First-principles data

According to LDA, Bi4O3Te3 (R3m) has a calculated Eg^dir of 0.649 eV. At the HSE12s level, Cs5CuAs2 (R-3m) shows a calculated Eg^dir of 1.867 eV. At the r²SCAN level, CaB4O7 (calcium tetraborate) (Cmcm) (under biaxial strain of +1.2% in the (001) plane) shows a calculated Eg^dir of 7.491 eV. According to GW (G₀W₀@r2SCAN), C2H2N2S2 (Pbca) (external pressure of 4.5 GPa) (remark: doubtful: the cells may differ in a second way, such as a distortion that only some of them made, so their differences needn't come from the stated change) has a calculated Eg^dir of 4.487 eV.